{"compound": "(010) YF₃ surface", "system": "top Y atom (originally bonded to 8 F) carrying 2 HCOO (the surface has 2 F fewer), cell area 1.66 nm²", "method": "r2SCAN+rVV10", "q_Bader(Y) [e]": 2.42, "overall QTAIM (Bader) charge of the ligands [e]": -1.55, "outward shift of the Y atom [Å]": 0.08, "shortest Y–surface bond length [Å]": 2.24, "number of surface bonds retained by the Y atom": 7}